Simulation summary

1. O vacancy with added H and Cl near the interface of Si4O5N2 on Si(001), 0.3 Å from interface 1 on the amorphous Si4O5N2 side: TASK (remark: one site in one model; shallow levels aren't counted; its depth differs with its charge) stable defect charge state q from VBM to CBM of Si 0.00 e
2. a Si dangling bond (backed by two Si and one O) with added Cl near the interface of SiO2 on Si(001), 1.3 Å into the Si from interface 1: HSE06 (remark: one site in one model; shallow levels aren't counted; a lower structure may be missing) stable defect charge state q from VBM to CBM of Si 0.00 e
3. threefold-coordinated Si defect (bonded to three Si) to which O is added, near the interface of HfSiO4 on (001)-oriented Si, at a depth of 0.6 Å in Si, measured from interface 2 between its lower (001) face and HfSiO4: HSE06 (remark: one site in one model; shallow levels aren't counted; a lower structure may be missing; the passivant also bonds to other atoms; includes a wider rearrangement of the stack) stable defect charge state q from VBM to CBM of Si -1 e